Computed values

HSE06 gives Pd$_3$CdO$_4$ (space group Pm$\bar{3}$n, #223) a theoretical least direct gap of 0.37 eV, a theoretical band gap with spin-orbit coupling of 0.29 eV and a theoretical least direct gap with spin-orbit coupling of 0.29 eV.
r²SCAN predicts that Ga$_2$InLa$_4$ (space group R$\bar{3}$m, #166) has an interband ε2 (3 eV) of 11 and an interband ε2 (5 eV) of 5.8.
r²SCAN predicts that Al$_3$PdY$_3$Ge$_2$ (space group P$\bar{6}$2m, #189) has an electrons per atom (filled shells, Ge 4s) of 1.3, a band centre from the Fermi level (filled shells, Ge 4s) of -9.21 eV, an electrons per atom (filled shells, Ge 4p) of 3.0 and a band centre from the Fermi level (filled shells, Ge 4p) of -3.10 eV.
r2SCAN+U predicts that CuNiInF6 (space group P-31c) has a mean Bader basin volume (Cu) of 12.6 Å³, a mean Bader basin volume (Ni) of 8.9 Å³, a mean Bader basin volume (In) of 11.6 Å³ and a mean Bader basin volume (F) of 13.5 Å³.
r2SCAN+rVV10 predicts that KNpI6 (space group C2/m) has a hole mass (along b) of 0.67 m_e, a hole mass (at 3° from c) of 1.6 m_e and a hole mass (at 3° from the normal to the bc plane) of 32 m_e.
r2SCAN+U predicts that β-NiB$_4$O$_7$ has a bulk over shear modulus of 1.59, a longitudinal sound speed of 10.5 km/s, a transverse sound speed of 6.11 km/s, a mean sound speed of 6.78 km/s, a Debye temperature of 1033 K and a minimum lattice thermal conductivity of 3.3 W/(m K).
r²SCAN gives Y4PdPS2 (space group P2/m) a states at the Fermi level per eV per atom of its element (Y 4d) of 0.71, a states at the Fermi level per eV per atom of its element (Pd 4d) of 0.12, a states at the Fermi level per eV per atom of its element (P 3p) of 0.069 and a states at the Fermi level per eV per atom of its element (S 3p) of 0.039.
r²SCAN gives Co$_{12}$Li$_2$P$_7$ (space group P$\bar{6}$, #174) (remark: metallic, and in good metals electrons carry most of the heat) a bulk over shear modulus of 2.03, a longitudinal sound speed of 6.91 km/s, a transverse sound speed of 3.77 km/s, a mean sound speed of 4.20 km/s, a Debye temperature of 562 K and a minimum lattice thermal conductivity of 1.6 W/(m K).
r²SCAN predicts that BiTi$_3$Hf$_2$ (space group Fmmm, #69) has a formation energy of 0.0 eV per atom.
r2SCAN+U+rVV10 gives Cu$_2$CaKCl$_6$ (space group P$\bar{1}$, #2) a quadrupole coupling size (Ca) of 0.778 MHz, a highest NQR line (Ca) of 0.166 MHz, a field gradient Vzz (Cu) of 2.22 ×10²¹ V/m², a field gradient's asymmetry (Cu) of 0.88, a quadrupole coupling size (Cu) of 11.8 MHz and a highest NQR line (Cu) of 6.63 MHz.
r2SCAN+rVV10 gives tetragonal Pb$_2$CsCl$_5$ a mean Bader basin volume (Cs) of 35.8 Å³, a mean Bader basin volume (Pb) of 22.7 Å³ and a mean Bader basin volume (Cl) of 31.1 Å³.
r2SCAN+rVV10 predicts that BaSn2GeBr8 (space group P2/m) has a hole mass (at 15° from the normal to the ab plane) of 0.51 m_e, a hole mass (along b) of 0.58 m_e and a hole mass (at 15° from a) of 0.65 m_e.
r²SCAN gives Sc$_2$S (space group Pnma, #62) a magnetisation of 0.088 T and a spin polarisation at Fermi level of 6 %.
r2SCAN+rVV10 predicts that La4CuTe3 (space group P2/c) has an electrons per atom (filled shells, La 5d) of 2.2, a band centre from the Fermi level (filled shells, La 5d) of -2.32 eV, an electrons per atom (filled shells, La 4f) of 0.2, a band centre from the Fermi level (filled shells, La 4f) of -2.17 eV, an electrons per atom (filled shells, Cu 3d) of 9.7 and a band centre from the Fermi level (filled shells, Cu 3d) of -3.10 eV.
r2SCAN shifted to the HSE06 gap gives Cm$_4$Zr$_3$TiO$_{14}$ (space group R$\bar{3}$m, #166) an onset of direct absorption at 1 per μm of 4.50 eV, a theoretical onset above band gap of 0.43 eV, an onset of direct absorption at 10 per μm of 5.19 eV, a direct absorption at 589 nm of 0.00 per μm and an efficiency of an ideal solar cell 0.5 μm thick by direct absorption of 0.0 %.
r²SCAN predicts that YMgPt (space group Pnma) has a shear modulus of 31.6 GPa, a Young's modulus of 84.9 GPa, a Poisson ratio of 0.34, a density of 8.04 g/cm³, a hydrostatic bulk modulus of 90.6 GPa and a universal anisotropy index of 0.63.
r²SCAN gives FeScGe (space group Pnma, #62) a mean Bader basin volume (Sc) of 11.1 Å³, a mean Bader basin volume (Fe) of 15.0 Å³ and a mean Bader basin volume (Ge) of 22.8 Å³.
r²SCAN predicts that ZnPdRhFe (space group F$\bar{4}$3m, #216) has a density of 10.1 g/cm³.
r²SCAN gives AlGaIrRu (space group F$\bar{4}$3m, #216) a reflectance (450 nm) of 40 %, a reflectance (550 nm) of 37 %, a reflectance (633 nm) of 29 % and a reflectance (650 nm) of 28 %.
r²SCAN gives Fr$_3$CmSb$_2$O$_6$ (space group P$\bar{3}$m1, #164) an electron density of states mass of 3.4 m_e, an effective density of conduction states at 300 K of 1.5e+20 per cm³, a distance to the next conduction band of its spin of 0.00 eV, a hole mass of 1.7 m_e, a hole density of states mass of 1.7 m_e and an effective density of valence states at 300 K of 5.8e+19 per cm³.
r2SCAN+rVV10 predicts that DyTb$_2$Rb$_3$Te$_6$ (space group C2/m, #12) has an electrons per atom (filled shells, Rb 4p) of 6.0, a band centre from the valence band top (filled shells, Rb 4p) of -11.20 eV, an electrons per atom (filled shells, Tb 5d) of 1.8, an electrons per atom (filled shells, Dy 5d) of 1.8, an electrons per atom (filled shells, Te 5s) of 1.7 and a band centre from the valence band top (filled shells, Te 5s) of -10.08 eV.
r2SCAN+rVV10 gives Bi$_2$Sr$_6$SbN (space group P2$_1$/c, #14) a distance to the next valence band of 0.00 eV.
r2SCAN+rVV10 gives SnCuAg$_2$Se$_3$S (space group Cm, #8) an elastic constant (C46) of -0.3 GPa.
r²SCAN predicts that WRh2Pt4 (space group C2/m) has an elastic constant (C46) of 4.8 GPa.